First-principles data

Si0.5Ge0.5(100)(2×1) surface with one hydrogen atom bonded to each end of every dimer, C atom (in C2H5; bonded to 2 H and C, and to Si of the surface) of reacted AlEt3 (split into C4H10Al (on Ge) and C2H5 (on Si)), θ = 0.82 nm⁻² by r2SCAN ΔSCF on r2SCAN+rVV10 geometries (remark: not checked against measurements; one random arrangement of the alloy; other products may be lower) → carbon 1s core-electron binding energy shift (ΔCEBE) from C bonded to 2 H, C and Al in an isolated Al(C₂H₅)₃ molecule 0.12 eV, initial-state part of the C 1s shift (relative to C bonded to 2 H, C and Al in gaseous AlEt3) 2.08 eV, final-state (screening) part of the C 1s shift (relative to C bonded to 2 H, C and Al in gaseous AlEt3) -1.96 eV
dried amorphous SiO2, with strained, exposed Si and 1.4 free OH per nm², C atom (in C4H10O3P; bonded to 2 H and 2 C; C-C 1.52 Å) of reacted BuPO3H2 (split into C4H10O3P (on Si) and H (on O)), coverage 0.69 per nm² by HSE06 ΔSCF on r2SCAN+rVV10 geometries (remark: not checked against measurements; one small patch, and a learned potential made the glass; the surface is metastable, as it has a lower form; other products may be lower) → core-level C 1s binding-energy shift (relative to C bonded to 2 H and 2 C in gaseous BuPO3H2, 1.52 and 1.52 Å from its heavy neighbours) 0.01 eV
hydroxylated monoclinic HfO2(-111), with 2.3 terminal OH and 2.3 bridging OH per nm², C atom (in C4H10O3P; bonded to 2 H and 2 C; one of 2 alike) of reacted BuPO3H2 (split into C4H10O3P (on Hf) and H (on O)), coverage 0.76 per nm² by r2SCAN ΔSCF on r2SCAN+rVV10 geometries (remark: not checked against measurements; other products may be lower) → core-level C 1s binding-energy shift (relative to C bonded to 2 H and 2 C in gaseous BuPO3H2, 1.52 and 1.52 Å from its heavy neighbours) -0.23 eV, initial-state part of the C 1s shift (relative to C bonded to 2 H and 2 C in gaseous BuPO3H2, 1.52 and 1.52 Å from its heavy neighbours) 0.51 eV, final-state (screening) part of the C 1s shift (relative to C bonded to 2 H and 2 C in gaseous BuPO3H2, 1.52 and 1.52 Å from its heavy neighbours) -0.74 eV
bare anatase TiO2(101), C atom (in C5HF6O2; bonded to H and 2 C) of reacted hexafluoroacetylacetone (enol) (split into C5HF6O2 (on Ti) and H (on O)), coverage 0.86 per nm² by PBEsol ΔSCF on r2SCAN+rVV10 geometries (remark: not checked against measurements; other products may be lower) → C 1s binding energy shift vs. C bound to H and 2 C in gaseous hexafluoroacetylacetone -1.54 eV
clean Ru(0001), C atom (bonded to 2 H and 2 C) of intact adsorbed Si(nPr)Cl3, θ = 0.99 nm⁻² by RPBE ΔSCF on r2SCAN+rVV10 geometries (remark: not checked against measurements; at best metastable, as a reacted form is lower) → core-level C 1s binding-energy shift (relative to C bonded to 2 H and 2 C in gaseous Si(nPr)Cl3, after adding the adsorbate-free surface's work function) -1.07 eV
pristine am-InGaZnO4 surface, C atom (in C5HF6O2; bonded to H and 2 C) of reacted hexafluoroacetylacetone (enol) (split into C5HF6O2 (on In and Zn) and H (on O)), θ = 0.86 nm⁻² by HSE06 ΔSCF on r2SCAN+rVV10 geometries (remark: not checked against measurements; one small patch, and a learned potential made the glass; other products may be lower) → C 1s binding energy shift vs. C bound to H and 2 C in gaseous hexafluoroacetylacetone -0.73 eV
0.5 ML O(3-fold hollow)/Mo(110)-(2×1), C atom (bonded to 2 O and C) of intact adsorbed acetic acid, θ = 0.89 nm⁻² by RPBE ΔSCF on r2SCAN+rVV10 geometries (remark: not checked against measurements) → EB(C 1s) + Φ(adsorbate-free surface) − EB(C 1s, C bonded to 2 O and C in AcOH gas) -2.64 eV
α-alumina, C on the Al site complexed with Ga on the Al site (C_Al–Ga_Al), charge +1, atom: C with 3 O at 1.30 Å, part of the defect by r2SCAN ΔSCF (remark: such values missed their lab check; less sure, as charge may have moved towards the hole) → C 1s core-level shift with respect to C_Al in the +1 charge state -0.03 eV, final-state screening term in ΔEB(C 1s) relative to C_Al(q = +1) 0.01 eV
pristine (0001) facet of β-phase Si3N4, C atom (bonded to H, 2 C and Ru; one of 8 alike) of intact adsorbed RuCp2, θ = 0.67 nm⁻² by r2SCAN ΔSCF on r2SCAN+rVV10 geometries (remark: not checked against measurements; the surface is metastable, as it has a lower form; partly dissociated, with a bond stretched by over 18%) → core-level C 1s binding-energy shift (relative to C bonded to H, 2 C and Ru in gaseous RuCp2) 1.32 eV, initial-state part of the C 1s shift (relative to C bonded to H, 2 C and Ru in gaseous RuCp2) 2.43 eV, final-state (screening) part of the C 1s shift (relative to C bonded to H, 2 C and Ru in gaseous RuCp2) -1.11 eV
clean (110) surface of RuAl, C atom (bonded to 3 H and C; 4.0 Å above the adsorbate-free surface's top heavy atom) of intact adsorbed Si(OEt)4, θ = 1.00 nm⁻² by RPBE ΔSCF on r2SCAN+rVV10 geometries (remark: not checked against measurements; at best metastable, as a reacted form is lower; the hole is probably overscreened in this small cell; a charge-transfer final state, so the main line may lie higher) → core-level C 1s binding-energy shift (relative to C bonded to 3 H and C in gaseous Si(OEt)4, after adding the adsorbate-free surface's work function) -0.72 eV
clean Si(100)-p(2×2) with buckled dimers, C atom (in C2H6Pt; bonded to 3 H and Pt; one of 2 alike) of reacted Pt(MeCp)Me3 (split into C8H13Pt (on Si) and CH3 (on Si)), θ = 0.85 nm⁻² by r2SCAN ΔSCF on r2SCAN+rVV10 geometries (remark: not checked against measurements; other products may be lower) → core-level C 1s binding-energy shift (relative to C bonded to 3 H and Pt in gaseous Pt(MeCp)Me3) -0.56 eV, initial-state part of the C 1s shift (relative to C bonded to 3 H and Pt in gaseous Pt(MeCp)Me3) 1.28 eV, final-state (screening) part of the C 1s shift (relative to C bonded to 3 H and Pt in gaseous Pt(MeCp)Me3) -1.84 eV
clean W(110), C atom (in C8H8O2Ru; bonded to 2 H and 2 C; one of 2 alike) of reacted tricarbonyl(1,3-cyclohexadiene)ruthenium (split into C8H8O2Ru (on W) and CO (on W)), θ = 0.88 nm⁻² by RPBE ΔSCF on r2SCAN+rVV10 geometries (remark: not checked against measurements; other products may be lower; a charge-transfer final state, so the main line may lie higher) → core-level C 1s binding-energy shift (relative to C bonded to 2 H and 2 C in gaseous Ru(chd)(CO)3, after adding the adsorbate-free surface's work function) -1.27 eV
clean (100) surface of MgO, C atom (in C5H7O2; bonded to 3 H and C; one of 2 alike) of reacted acetylacetone (enol) (split into C5H7O2 (on Mg) and H (on O)), θ = 0.71 nm⁻² by HSE06 ΔSCF on r2SCAN+rVV10 geometries (remark: not checked against measurements; other products may be lower) → ΔBE(C 1s) vs. C bonded to 3 H and C in Hacac(g) (heavy neighbor at 1.49 Å) -1.68 eV
bare Cu(111), C atom (bonded to 3 H and C) of intact adsorbed EtOH, coverage 1.14 per nm² by PBEsol ΔSCF on r2SCAN+rVV10 geometries (remark: not checked against measurements; the hole is probably overscreened in this small cell) → core-level C 1s binding-energy shift (relative to C bonded to 3 H and C in gaseous EtOH, after adding the adsorbate-free surface's work function) -0.84 eV
clean (100) surface of TiN, C atom (bonded to 3 H and Al; one of 2 alike) of intact adsorbed AlMe2(OiPr), θ = 0.86 nm⁻² by r2SCAN ΔSCF on r2SCAN+rVV10 geometries (remark: not checked against measurements; the hole is probably overscreened in this small cell) → C 1s core-electron binding energy shift (ΔCEBE) from C bonded to 3 H and Al in an isolated AlMe2(OiPr) molecule, with the adsorbate-free slab's work function added -2.27 eV, final-state (screening) part of the C 1s shift (relative to C bonded to 3 H and Al in gaseous AlMe2(OiPr), after adding the adsorbate-free surface's work function) -2.05 eV
clean Ir(111), C atom (bonded to 2 H, C and S) of intact adsorbed BuSH, θ = 0.98 nm⁻² by RPBE ΔSCF on r2SCAN+rVV10 geometries (remark: not checked against measurements) → core-level C 1s binding-energy shift (relative to C bonded to 2 H, C and S in gaseous BuSH, after adding the adsorbate-free surface's work function) -1.06 eV